{"formula": "Al1 Ga1 In2 O6", "sg": "#146", "xc": "WC", "remark": "doubtful: it includes the strain energy of another functional's geometry", "energy of mixing ΔE_mix (reference states: InGaO3 and InAlO3, both in space group R3c) [meV per atom]": 4.647}